{"compound": "α-cristobalite SiO2(101) with 4.9 F per nm²", "system": "etch step (*O)3SiF + Cl(g) → (*O)2SiClF + *O• (Cl• breaking the Si-O back bond, from the Si side), 1.63 nm² cell", "method": "HSE06-D3(BJ)//r2SCAN+rVV10 with a ωB97M-V cluster correction", "remark": "not checked against measurements; without the halogen atom's spin-orbit coupling", "initial-state adsorption energy Ead (negative for binding) [eV]": -0.12, "energy change on forming the product from the separated reactants [eV]": 1.13}
{"compound": "indium gallium zinc oxide", "space_group": "P2/m, no. 10", "system": "Ga antisite on the Zn site next to a N-for-O substitution (GaZn–NO), Ga and Zn ordered in rows, charge +1, spin 1/2, on the O site with 2 Ga and 2 Zn at a mean 2.03 Å, about Cs symmetry, nucleus: Ga with 4 O at 1.87 to 2.17 Å and 1 N at 1.96 Å, 1.96 Å from the atom with the most spin, mean of 2 alike", "method": "r2SCAN on HSE06 geometries", "⁶⁹Ga quadrupole coupling constant [MHz]": 13.3, "net unpaired spin inside the atomic Voronoi polyhedron [electrons]": -0.009}